First-principles data

InGaAl2P4 in R3m, -1% biaxial strain in the (0001) plane by GFN1-xTB (tight binding) (remark: without LO-TO splitting) => highest zone-center phonon frequency 410 cm⁻¹